First-principles data

formula & symmetry & system & functional & unrelaxed cleavage energy at full separation [J m-2] \\
\hline
Ir & Fm-3m & cleavage through a sheet of Mn on Ir sites in the (111) plane, 3.91 Mn per nm² or 1 per 4 primitive cells of the plane, neutral cell, cut between atomic planes 2.22 Å apart & r²SCAN & 5.090 \\